DFT results

A pair made of the H interstitial and a substitutional C impurity at the N site (H_i–C_N) in c-BN (charge -1, spin 1/2, about Cs symmetry, nucleus: H with 1 N at 1.04 Å and 1 B at 1.39 Å, part of the defect, 1.39 Å from the atom with the most spin) was studied in HSE06 (remark: this charge is never the stable one), where its ¹H A-tensor principal component of least magnitude equals -20.3 MHz, its ¹H A-tensor principal component of second-largest magnitude equals -21.9 MHz and its ¹H principal hyperfine coupling constant (largest in magnitude) equals 54.8 MHz.
Within HSE06, a pair made of the H interstitial and a substitutional Zn impurity at the Al site (H_i–Zn_Al) in wurtzite AlN (space group P63mc, no. 186) (charge -1, spin 1/2, about Cs symmetry, nucleus: H with 3 Al at 1.96 to 2.05 Å and 3 N at 2.07 to 2.14 Å, part of the defect and with the most spin) (remark: this charge is never the stable one) is found to have a ¹H A-tensor principal component of least magnitude of 1128 MHz, a ¹H A-tensor principal component of second-largest magnitude of 1129 MHz and a ¹H principal hyperfine coupling constant (largest in magnitude) of 1132 MHz.
Within HSE06, vanadium (V, which isn't a vacancy) on Si's site next to interstitial H in 4H-SiC (space group P63mc) (4H polytype, charge 0, spin 1, on the quasi-cubic site of Si, about Cs symmetry, nucleus: H with 1 C at 1.11 Å and 1 V at 1.74 Å, part of the defect, 1.74 Å from the atom with the most spin) is found to have a ¹H A-tensor principal component of least magnitude of -19.9 MHz, a ¹H A-tensor principal component of second-largest magnitude of -22.3 MHz and a ¹H principal hyperfine coupling constant (largest in magnitude) of 23.8 MHz.
A pair made of the H interstitial and a substitutional Mg impurity at the Al site (H_i–Mg_Al) in theta-Al2O3 (charge -1, spin 1/2, on the Al site with 6 O at a mean 1.93 Å, about C1 symmetry, nucleus: H with 1 O at 1.43 Å, part of the defect and with the most spin) was studied in HSE06 (remark: this charge is never the stable one), where its ¹H A-tensor principal component of least magnitude equals 758 MHz, its ¹H A-tensor principal component of second-largest magnitude equals 771 MHz and its ¹H principal hyperfine coupling constant (largest in magnitude) equals 802 MHz.
A pair made of the H interstitial and a substitutional Nb impurity at the Hf site (H_i–Nb_Hf) in monoclinic HfO2 (charge -1, spin 1/2, about C1 symmetry, nucleus: H with 1 Nb at 1.76 Å and 1 Hf at 2.26 Å, part of the defect, 1.76 Å from the atom with the most spin) was studied in HSE06, where its ¹H A-tensor principal component of least magnitude equals -25.0 MHz, its ¹H A-tensor principal component of second-largest magnitude equals -51.7 MHz and its ¹H principal hyperfine coupling constant (largest in magnitude) equals -53.4 MHz.
Al on Hf's site next to interstitial H in HfZrO4 (space group Pc) (polar orthorhombic phase, Hf and Zr in alternate (001) planes, charge +1, spin 1/2, about C1 symmetry, nucleus: H with 1 O at 0.98 Å and 1 Zr at 2.45 Å, part of the defect, 3.08 Å from the atom with the most spin) was studied in HSE06 (remark: a lower, rearranged state exists), where its ¹H A-tensor principal component of least magnitude equals 0.08 MHz, its ¹H A-tensor principal component of second-largest magnitude equals -6.12 MHz and its ¹H principal hyperfine coupling constant (largest in magnitude) equals 9.55 MHz.
Within HSE06, a pair made of the H interstitial and a Mg substitutional (H_i–Mg_C) in cubic C (space group Fd-3m, no. 227) (charge +1, spin 1, about C3v symmetry, nucleus: H with 1 C at 1.01 Å and 1 Mg at 1.58 Å, part of the defect, 2.22 Å from the atom with the most spin) is found to have a ¹H A-tensor principal component of least magnitude of 1.69 MHz, a ¹H A-tensor principal component of second-largest magnitude of 2.74 MHz and a ¹H principal hyperfine coupling constant (largest in magnitude) of 2.74 MHz.